First-principles data

| crystal | space group | case | theory | remark | E_f [eV] |
|---|---|---|---|---|---|
| PdPtHfMg | F-43m, cubic | neutral Pt-on-Mg antisite defect, 32-atom cell, from the pure elements | SevenNet-0 (machine-learned potential) | - | -0.20 |
| Co8Rh | I4/mmm, tetragonal | neutral Rh-on-Co antisite defect (next to 11 Co and 1 Rh), 27-atom cell, Rh-rich | HSE06 hybrid DFT | doubtful: it includes the strain energy of another functional's geometry | 0.14 |
| V2Ti3ZrSi6 | Pm, monoclinic | neutral missing Ti atom (next to 8 Si, 2 Ti and 2 V), 24-atom cell, from the pure elements | HSE06 hybrid DFT | doubtful: it includes the strain energy of another functional's geometry | 2.29 |
| Sn2GaPd9 | I4mm, tetragonal | neutral missing Sn atom (site 2 of 2), 24-atom cell, from the pure elements | r2SCAN+SOC | doubtful: it includes the strain energy of another functional's geometry | 3.05 |
| AcAuAsH | P3m1 | neutral Au interstitial, 32-atom cell, from the pure elements | HSE06 hybrid DFT | doubtful: it includes the strain energy of another functional's geometry | 2.46 |
| BiPtHf6 | Pm-3, cubic | neutral missing Bi atom, 32-atom cell, from the pure elements | HSE06 hybrid DFT | doubtful: it includes the strain energy of another functional's geometry | 3.84 |
| Al3FeBa | Pm-3m, cubic | neutral Al-on-Fe antisite defect, 35-atom cell, from the pure elements | r2SCAN meta-GGA | - | 2.00 |
| Ti3Se5 | P-1 | neutral Ti vacancy (site 3 of 4), 32-atom cell, Ti-rich | r2SCAN+SOC | doubtful: it includes the strain energy of another functional's geometry | 3.47 |
| Nb5HfC4 | P-1, triclinic | neutral missing C atom (next to 1 Hf and 5 Nb), 30-atom cell, from the pure elements | HSE06 hybrid DFT | doubtful: it includes the strain energy of another functional's geometry | 2.96 |
| Ir2SrSi2 | I4/mmm, tetragonal | neutral N in an interstitial position, 25-atom cell, from the pure elements | r2SCAN+SOC | - | -1.73 |
| Al3Pd2Y | P6/mmm, hexagonal | neutral Pd-on-Al antisite defect, 54-atom cell, from the pure elements | MACE-MPA-0 (machine-learned potential) | - | -0.26 |
| Zn7NiCa2 | P-4m2, tetragonal | neutral missing Zn atom (site 1 of 5), 30-atom cell, from the pure elements | r2SCAN meta-GGA | doubtful | 0.51 |
| Al2Pt9Mg | P4/mmm, tetragonal | neutral missing Al atom, 48-atom cell, from the pure elements | PET-OMat-S (machine-learned potential) | - | 3.37 |
| In2RbCsO2 | Cm, monoclinic | neutral missing In atom (site 2 of 2), 36-atom cell, from the pure elements | SevenNet-l3i5 (machine-learned potential) | - | 0.46 |
| Ca6GeO8 | Fm-3m, cubic | neutral O interstitial, 30-atom cell, from the pure elements | SCAN | doubtful: it includes the strain energy of another functional's geometry | 0.36 |
| SnRh5YP2 | P4/mmm, tetragonal | neutral Rh-on-Sn antisite defect, 36-atom cell, from the pure elements | PET-OMAD-S (machine-learned potential) | - | 2.66 |